BaNi3Zn2 (P6/mmm, #191), gallium substituting for zinc, doped with 16.7% gallium; LDA; near-Fermi-level density of states (DOS, window half-width ≈ 0.4 eV) 0.490 states/eV per atom
TaWMo2N4 (C2, #5), neutral nitrogen monovacancy (next to 3 Mo, 1 Ta and 2 W), 24-site supercell; mBEEF; near-Fermi-level density of states (DOS, window half-width ≈ 0.4 eV) 0.381 states/eV per atom
Pt2Si3 (P6_3/mmc, #194), iron substituting for silicon (6-fold site), doped with 16.7% iron; HSE; near-Fermi-level density of states (DOS, window half-width ≈ 0.4 eV) 0.278 states/eV per atom; spin polarisation near the Fermi level 5.23 %; total magnetic moment per cell 3.336 μ_B; maximum atom-resolved spin moment 3.607 μ_B
Zr3AlN (Cmcm), Hf substituting for Zr (14-fold site), 16.7% Hf; rev-vdW-DF2; near-Fermi-level density of states (DOS, window half-width ≈ 0.4 eV) 0.604 states/eV per atom
Hf2Ta6Si3Ge (C2, #5); r²SCAN; near-Fermi-level density of states (DOS, window half-width ≈ 0.4 eV) 0.519 states/eV per atom; enthalpy of mixing ΔH_mix from the Fmm2 end members HfTa3Si2 and HfTa3Ge2 0.636 meV per atom
YRh4Ga2Al (R-3m, #166), neutral aluminum-on-rhodium antisite defect (14-fold site), 32-site supercell; GGA-PBEsol; near-Fermi-level density of states (DOS, window half-width ≈ 0.4 eV) 0.412 states/eV per atom
Sr5Ag2Zn (Fmmm), Y substituting for Sr (9-fold site), 1 in 20; TM; near-Fermi-level density of states (DOS, window half-width ≈ 0.4 eV) 0.861 states/eV per atom
AuInSb (F-43m, #216), silicon substituting for antimony, 1/8 substitution; r²SCAN (remark: doubtful); near-Fermi-level density of states (DOS, window half-width ≈ 0.4 eV) 0.470 states/eV per atom
SrNiGe2 (P2/m, #10); r²SCAN+rVV10; near-Fermi-level density of states (DOS, window half-width ≈ 0.4 eV) 0.463 states/eV per atom
beta-Mn-type Mo3Al2C, copper substituting for molybdenum, 1/12 substitution; HSEsol; near-Fermi-level density of states (DOS, window half-width ≈ 0.4 eV) 0.371 states/eV per atom
Mg2Ir3Zn3 (Amm2, #38), cobalt substituting for iridium (site 2 of 2), 1/9 substitution; r²SCAN (remark: doubtful: the run may have ended in a false, metastable or unconverged electronic or spin state); near-Fermi-level density of states (DOS, window half-width ≈ 0.4 eV) 0.449 states/eV per atom; spin polarisation near the Fermi level -6.89 %; total magnetic moment per cell 1.533 μ_B; maximum atom-resolved spin moment 1.813 μ_B
MgZrPd (P31m, #157), hafnium substituting for zirconium, 1/9 substitution; GGA-PBEsol; near-Fermi-level density of states (DOS, window half-width ≈ 0.4 eV) 0.849 states/eV per atom
Cr2AlC (R3m, #160), vanadium substituting for chromium (site 2 of 2), 1/14 substitution; r²SCAN; near-Fermi-level density of states (DOS, window half-width ≈ 0.4 eV) 0.785 states/eV per atom
CuMnBr6 (C2/m, #12), neutral bromine monovacancy (site 2 of 2), 24-site supercell; rVV10; near-Fermi-level density of states (DOS, window half-width ≈ 0.4 eV) 0.521 states/eV per atom; spin polarisation near the Fermi level 27.28 %; total magnetic moment per cell 8.854 μ_B; maximum atom-resolved spin moment 3.455 μ_B
ScZr3Sn2 (P-4m2), Si substituting for Sn, 1 in 8; HISS; near-Fermi-level density of states (DOS, window half-width ≈ 0.4 eV) 0.590 states/eV per atom
Al4Ta2C5 (C2/m); r²SCAN; near-Fermi-level density of states (DOS, window half-width ≈ 0.4 eV) 0.135 states/eV per atom
TaPt4 (C2/m), neutral Ta vacancy, 30-atom cell; r²SCAN+D3(BJ)+SOC; near-Fermi-level density of states (DOS, window half-width ≈ 0.4 eV) 0.902 states/eV per atom
Sc6PAs5 (C2/m, #12), germanium substituting for arsenic (site 3 of 3), 1/20 substitution; GGA-PBEsol; near-Fermi-level density of states (DOS, window half-width ≈ 0.4 eV) 0.186 states/eV per atom
TiZnIn2 (P4/mmm), Ga substituting for Zn, 1 in 8; GGA-PBEsol; near-Fermi-level density of states (DOS, window half-width ≈ 0.4 eV) 0.443 states/eV per atom
Ti3TaNb3C7 (R3m, #160), chlorine substituting for carbon (site 5 of 7), doped with 3.57% chlorine; r²SCAN-L (remark: doubtful: the average over energy may be far from the value at the Fermi level itself, and can even change the other way); near-Fermi-level density of states (DOS, window half-width ≈ 0.4 eV) 0.296 states/eV per atom
Sn4Sb2TeSe (Fmm2, #42), neutral antimony monovacancy, 32-site supercell; OFR2; near-Fermi-level density of states (DOS, window half-width ≈ 0.4 eV) 0.384 states/eV per atom
Ba2P (Cmce, #64); HSE12; near-Fermi-level density of states (DOS, window half-width ≈ 0.4 eV) 0.380 states/eV per atom
α-Sn (Fd-3m); LDA; near-Fermi-level density of states (DOS, window half-width ≈ 0.4 eV) 0.105 states/eV per atom
Fe3Ni (I4/mmm), Co substituting for Ni, 1 in 9; GGA-PBEsol (remark: doubtful: two programs disagree under PBEsol); near-Fermi-level density of states (DOS, window half-width ≈ 0.4 eV) 1.354 states/eV per atom; spin polarisation near the Fermi level -7.94 %
Y2Zr2N3 (P-1), neutral Zr-on-Y antisite, 35-atom cell; LDA; near-Fermi-level density of states (DOS, window half-width ≈ 0.4 eV) 0.380 states/eV per atom
Sr2Ir4SnSb3 (P-4m2, #115), neutral strontium monovacancy, 30-site supercell; r²SCAN; near-Fermi-level density of states (DOS, window half-width ≈ 0.4 eV) 0.534 states/eV per atom
Zr3Pd4 (R-3), Ni substituting for Pd (site 2 of 3), 1 in 16; BEEF-vdW; near-Fermi-level density of states (DOS, window half-width ≈ 0.4 eV) 0.896 states/eV per atom
ZrNbN2 (P6_3mc, #186), neutral hydrogen interstitial defect, 32-site supercell; HSE; near-Fermi-level density of states (DOS, window half-width ≈ 0.4 eV) 0.279 states/eV per atom
Zn3GaO4 (I-42m, #121); GGA-PBEsol; near-Fermi-level density of states (DOS, window half-width ≈ 0.4 eV) 0.106 states/eV per atom
MgNb3O8 (Cm, #8); optB86b-vdW; near-Fermi-level density of states (DOS, window half-width ≈ 0.4 eV) 0.242 states/eV per atom
Ba8AuN2 (C2/m, #12); HSE; near-Fermi-level density of states (DOS, window half-width ≈ 0.4 eV) 0.712 states/eV per atom; isotropic shear modulus μ (Hill approximation) 2.66 GPa; aggregate Young's modulus Y (VRH) 7.16 GPa; ν_H 0.344
Zr3Ta2Ti3Si8 (Pm), neutral Ti vacancy (site 2 of 3), 32-atom cell; r²SCAN; near-Fermi-level density of states (DOS, window half-width ≈ 0.4 eV) 0.404 states/eV per atom